Simulation summary

HSE06 on r2SCAN geometries gives an O atom (neighbours Zn at 1.96 Å (which has 3 O), In at 2.09 Å (5 O), In at 2.12 Å (5 O); 3.19 Å from the defect) at interstitial H (charge -1; as H on metal; nearest metals Zn at 1.6 Å, Zn at 1.7 Å, Ga at 3.7 Å, In at 3.8 Å and Zn at 3.9 Å) in InGaZnO4 in a low-density amorphous state at 4.75 g/cm³ (remark: such values missed their lab check; a learned potential made the glass; usually not the lowest form at this charge; includes a lasting rearrangement of the glass) an oxygen-17 quadrupolar coupling C_Q of 4.32 MHz and a quadrupole asymmetry parameter η of 0.66.